Simulation summary

CsSnI2Cl (Pnma); r²SCAN+rVV10, averaged at 300 K; average hole effective mass: 1.49 m_e
ZnAlSbSe (Pmn21); a calculation of effective masses (r²SCAN on HSE06's structure, without spin-orbit coupling); average hole effective mass: 0.33 m_e; m*_DOS,e: 0.13 m_e; minimum directional electron effective mass: 0.13 m_e; heaviest principal electron mass: 0.14 m_e; splitting between the lowest and next conduction bands at the conduction band minimum: 0.57 eV; m*_DOS,h: 0.85 m_e
RbLiSn2O3 (R-3c); r²SCAN+rVV10, averaged at 300 K; average hole effective mass: 0.44 m_e
In3I2Cl (Cmcm); r²SCAN+rVV10, averaged at 300 K; average hole effective mass: 0.33 m_e
BaSe2 (C2/c); r²SCAN+rVV10, averaged at 300 K; average hole effective mass: 1.62 m_e
Na2SrSbH (Pmma); r²SCAN+rVV10, averaged at 300 K; average hole effective mass: 0.31 m_e
cubic Na3SbSe4 (I-43m); r²SCAN+rVV10, averaged at 300 K; average hole effective mass: 1.22 m_e
CsLiSn2O3 (R-3c); r²SCAN+rVV10, averaged at 300 K; average hole effective mass: 0.48 m_e